First-principles data

Within HSE06 on r2SCAN geometries, an O atom (bonded to 4 In; 3.12 Å from the defect) at interstitial H (charge -1; as a hydroxyl; nearest metals Ga at 2.4 Å, In at 2.5 Å, In at 2.6 Å, Ga at 2.9 Å and In at 3.1 Å) in amorphous In-Ga-Zn-O (In:Ga:Zn = 3:1:1) (remark: such values missed their lab check; a learned potential made the glass; it may ionize in a larger cell; metals trap two of the electrons, and in HSE06 such forms are almost never as stable as charge +1; includes a lasting rearrangement of the glass; the sign means little, as η is near 1) is found to have a nuclear quadrupole coupling constant C_Q of ¹⁷O of -1.34 MHz.